* amorphous SiO2 surface bearing 4.1 OH groups per nm², reaction O-H* + MoO2Cl2 → O-MoO2Cl* + HCl at a full inhibitor layer of butyl(dimethylamino)dimethylsilane (bound by SiMe2(nBu)(NMe2) + H* → SiC6H15* + C2H7N; 2.1 per nm²), at a gas pressure of 10 Pa, in a 1.45 nm² simulation cell: transition-state theory on optB88-vdW//r²SCAN+rVV10 (remark: not checked against measurements; one patch of a glass that a learned potential made; the slab has a lower form; with estimated vibrations) log10 of the site-normalized net reaction rate in s⁻¹ at 250 °C, with competing channels neglected -3.5, log10 of the site-normalized net reaction rate in s⁻¹ at 400 °C, with competing channels neglected -2.8, log10 of the site-normalized net reaction rate in s⁻¹ at 550 °C, with competing channels neglected -2.3
* amorphous HfO2 surface bearing 6.7 OH groups per nm², reaction C3H9OSi* + H* → C3H10OSi at a full inhibitor layer of (diethylamino)trimethylsilane (bound by SiMe3(NEt2) + H* → SiC3H9* + C4H11N; 2.5 per nm²), in-plane cell area 1.19 nm²: transition-state theory on optB88-vdW//r²SCAN+rVV10 (remark: r2SCAN+rVV10 missed its lab check on layers' densities and losses; one patch of a glass that a learned potential made; the loss may only thin the layer) log10 of the site-normalized net reaction rate in s⁻¹ at 150 °C, with competing channels neglected -4.2, log10 of the site-normalized net reaction rate in s⁻¹ at 250 °C, with competing channels neglected 0.3, log10 of the site-normalized net reaction rate in s⁻¹ at 350 °C, with competing channels neglected 3.3, log10 of the site-normalized net reaction rate in s⁻¹ at 450 °C, with competing channels neglected 5.4
* a-Si3N4 with 4.3 NH2/nm² and 4.3 NH/nm², reaction N-H* + MoO2Cl2 → N-MoO2Cl* + HCl at a full inhibitor layer of butylamine (bound by BuNH2 → C4H11N*; 1.7 per nm²), less one molecule per cell,, at a gas pressure of 10 Pa, in a 1.16 nm² simulation cell: transition-state theory on optB88-vdW//r²SCAN+rVV10 (remark: not checked against measurements; from a constrained structure, not a true saddle; its edge-sharing tetrahedra may be unusually reactive; one patch of a glass that a learned potential made; the products lie above the transition state; the slab has a lower form; with estimated vibrations) log10 of the site-normalized net reaction rate in s⁻¹ at 250 °C, with competing channels neglected 4.2, log10 of the site-normalized net reaction rate in s⁻¹ at 400 °C, with competing channels neglected 4.2, log10 of the site-normalized net reaction rate in s⁻¹ at 550 °C, with competing channels neglected 4.1
* amorphous Al2O3 surface bearing 7.2 OH groups per nm², reaction O-[C3H9Si]* + MoO2Cl2 → O-MoOCl2(O[C3H9Si])* at a full inhibitor layer of chlorotrimethylsilane (bound by SiMe3Cl + H* → SiC3H9* + HCl; 2.7 per nm²), at a gas pressure of 10 Pa, in a 1.11 nm² simulation cell: transition-state theory on ωB97M-V//r²SCAN+rVV10 (remark: not checked against measurements; one patch of a glass that a learned potential made; the product can fall back, so it assumes a further step that takes 1 s; the slab has a lower form; with estimated vibrations) log10 of the site-normalized net reaction rate in s⁻¹ at 250 °C, with competing channels neglected -10.0, log10 of the site-normalized net reaction rate in s⁻¹ at 400 °C, with competing channels neglected -10.8, log10 of the site-normalized net reaction rate in s⁻¹ at 550 °C, with competing channels neglected -11.5
* clean Ru(0001) surface, reaction Ru(tmm)(CO)3 → Ru(tmm)(CO)2* + CO* (Ru(tmm)(CO)3 = tricarbonyl(trimethylenemethane)ruthenium) at a full inhibitor layer of thiophene (bound by thiophene → C4H4S*; 2.5 per nm²), at a gas pressure of 10 Pa, in a 1.57 nm² simulation cell: transition-state theory on r²SCAN+rVV10 (remark: not checked against measurements; an unconfirmed saddle; the product can fall back, so it assumes a further step that takes 1 s; with estimated vibrations) log10 of the site-normalized net reaction rate in s⁻¹ at 150 °C, with competing channels neglected 2.2, log10 of the site-normalized net reaction rate in s⁻¹ at 250 °C, with competing channels neglected 1.4, log10 of the site-normalized net reaction rate in s⁻¹ at 350 °C, with competing channels neglected -0.6
* clean W(110) surface, reaction HfCl4 → HfCl3* + Cl* at a full inhibitor layer of acetylacetone (enol) (bound by Hacac → C5H7O2* + ½ H2; 2.7 per nm²), at a gas pressure of 10 Pa, in a 1.48 nm² simulation cell: transition-state theory on optB88-vdW//r²SCAN+rVV10 (remark: not checked against measurements; from a constrained structure, not a true saddle; the product can fall back, so it assumes a further step that takes 1 s; the top may be a constrained point on the way into the layer; with estimated vibrations) log10 of the site-normalized net reaction rate in s⁻¹ at 150 °C, with competing channels neglected -12.8, log10 of the site-normalized net reaction rate in s⁻¹ at 250 °C, with competing channels neglected -13.0, log10 of the site-normalized net reaction rate in s⁻¹ at 350 °C, with competing channels neglected -13.1